Computed values

compound & symmetry & functional & phonon-limited resistivity at 300 K along the most conductive direction (r2SCAN, with any spin-orbit correction) [μΩ cm] \\
\hline
Cu3Ge & P63cm & r2SCAN meta-GGA & 16.64 \\